First-principles data

According to DFT (PBEsol), a (010) slab of Bi<sub>2</sub>GaIn<sub>8</sub> (space group Immm, orthorhombic) (thickness t = 8.0 Å) has a surface energy of 0.42 J/m2.
According to DFT (PBEsol), a (100) slab of Cu<sub>3</sub>Ir (space group P4/nmm, tetragonal) (thickness t = 8.0 Å) has a surface energy of 2.23 J/m2.
According to SG4, the (101) surface of BeCu2I4 (space group I-42m) (15.8 Å film) (remark: doubtful: it includes the strain energy of another functional's geometry) has a surface energy of 0.08 J/m2.
According to r²SCAN+D4+SOC, a (010) slab of Cd<sub>2</sub>S<sub>2</sub>TeZn (space group Imm2, orthorhombic) (thickness t = 6.3 Å) (remark: doubtful: it includes the strain energy of another functional's geometry) has a surface energy of 0.52 J/m2.
At the r2SCAN meta-GGA level, a (11-20) slab of C<sub>2</sub>SbSiTi<sub>4</sub> (space group P-6m2, hexagonal) (thickness t = 4.7 Å) shows a surface energy of 2.01 J/m2.
At the TPSS level, a (110) slab of zincblende AlAs (thickness t = 8.0 Å) shows a surface energy of 0.73 J/m2.
At the MS-PBEl level, a (11-20) slab of CaGaPt (space group P-6m2, hexagonal) (thickness t = 10.7 Å) (remark: doubtful: it includes the strain energy of another functional's geometry) shows a surface energy of 1.08 J/m2.
At the HSE06 hybrid DFT level, a (001) slab of Co<sub>2</sub>InY (space group Pmma, orthorhombic) (thickness t = 14.1 Å) (remark: doubtful: it includes the strain energy of another functional's geometry) shows a surface energy of 0.97 J/m2.